First-principles data

ωB97M-V//ωB97X-D3(BJ) gives the gas-phase dissociation SiF2(NH2)2⁺ → SiF2(NH2)⁺ + NH2 (remark: not checked against measurements) a dissociation energy at 0 K of 2.80 eV.
ωB97M-V//ωB97X-D3(BJ) predicts that TeBr⁺ formation via neutral loss of NH2 from TeBr(NH2)⁺ in the gas phase (remark: not checked against measurements) has a dissociation energy at 0 K of 2.74 eV.
ωB97M-V//ωB97X-D3(BJ) gives the gas-phase dissociation SiH(NEt2)2⁺ → Si(NEt2)2⁺ + H (remark: not checked against measurements) a dissociation energy at 0 K of 3.87 eV.
ωB97M-V//ωB97X-D3(BJ) predicts that the gas-phase dissociation SiMe(vinyl)⁻ → Si(vinyl) + CH3⁻ (remark: not checked against measurements) has a dissociation energy at 0 K of 3.79 eV.